First-principles data

Compound	Functional	Remark	Result
SnS2/antimonene vdW heterojunction	r2SCAN+rVV10 with HSE06 band edges	unreliable, as it has next to no gap	electron barrier from the lower sheet into the upper -1.44 eV
Ga(010)/single-layer GeS	r2SCAN+rVV10 with HSE06 band edges	the sheet didn't stay whole; this method failed a lab check: a barrier's change between two contacts, against spectra	electron barrier 0.961 eV; hole barrier 1.44 eV
Cu(100) contact on LuN(100)	r2SCAN+rVV10 with HSE06 band edges	this method failed a lab check: a barrier's change between two metals on one substrate	electron barrier 0.00940 eV; hole barrier 1.05 eV
stannite Cu2CdGeTe4	r2SCAN+rVV10	-	formation energy -0.20 eV/atom
KHoS2(0001)/hexagonal BN(0001) heterojunction	r2SCAN+rVV10 with HSE06 band edges	4f levels left out	valence offset (film less substrate) 4.72 eV; conduction offset (film less substrate) 2.38 eV
Ni2Si(101)/Bi2GeTe4(0001) stack	r2SCAN+rVV10	-	shortest distance across 2.46 Å; interface dipole 0.268 eV
ThGe(100)/Ni3P(110) stack	r2SCAN+rVV10	-	work of separation 2.50 J/m²; shortest distance across 2.41 Å; contact potential -1.06 eV
PtSn(10-10)/Ta3B2(111) stack, fit 2	r2SCAN+rVV10	-	work of separation 3.11 J/m²; shortest distance across 2.23 Å; contact potential 0.212 eV
NaHoS2(10-14)/CuGaSe2(110) stack, fit 2	r2SCAN+rVV10	-	work of separation 0.603 J/m²; shortest distance across 2.31 Å; interface dipole -1.53 eV
BiPb/a-SiO2	r2SCAN with HSE06 band edges	a learned potential made the glass; doubtful	hole barrier 5.29 eV
a-Al0.5Ta0.5O1.22N0.52/4H-SiC heterojunction	DFT (r2SCAN)	a learned potential made the glass	insulator density 5.92 g/cm³; insulator's optical permittivity 4.11
Cu2CdSnS4(103)/CuInSe2(103) heterojunction	r2SCAN+rVV10 with HSE06 band edges	-	valence offset (film less substrate) -0.165 eV; conduction offset (film less substrate) 0.164 eV